Computed values

cubic LiCoC₄O₄ (P4̄3m, cubic) (at 8 GPa) was studied in GLLB-SC, where its calculated smallest direct gap equals 6.532 eV. Within HSE06, rhombohedral Pb₅S₂SeTe₂ (R3̄m, rhombohedral) is found to have a calculated smallest direct gap of 0.983 eV.